Ir(001) on SnO2-ended BaSnO3(001) (cubic perovskite structure) by r2SCAN+rVV10 (remark: this method failed a lab check: a work of adhesion's change between two substrates) => work of separation 2.33 J/m², work of adhesion (at most twice the metal's surface energy) 2.33 J/m², contact angle 110 degrees
tetragonal CuGaS₂ (103) covered by hexagonal V₂AlC (0001), fit 2 by r2SCAN+rVV10 with HSE06 band edges (remark: this method failed a lab check: a barrier's change between two metals on one substrate) => electron barrier 1.16 eV, hole barrier 1.02 eV
monoclinic TaSe₃ (001)/ferroelectric orthorhombic HfO₂ (110) stack by r2SCAN+rVV10 (remark: this method failed a lab check: work of separation) => work of separation 0.579 J/m²
tetragonal InGaAs₂ (100) [zincblende (110)] covered by orthorhombic Sr₃GeO (100) by r2SCAN+rVV10 with HSE06 band edges => valence offset (film less substrate) 0.218 eV, conduction offset (film less substrate) 0.317 eV